Simulation summary

1. wurtzite AlN, pair made of Zr on the Al site and interstitial N (Zr_Al–N_i), charge -1, spin 1/2, about C1 symmetry, nucleus: N with 2 Al at 1.78 to 1.89 Å and 1 Zr at 2.04 Å, part of the defect and with the most spin: r2SCAN on HSE06 geometries (remark: this charge is never the stable one) quadrupole coupling eQVzz/h of ¹⁴N 3.28 MHz, net spin on the atom (in its Voronoi cell) 0.411 electrons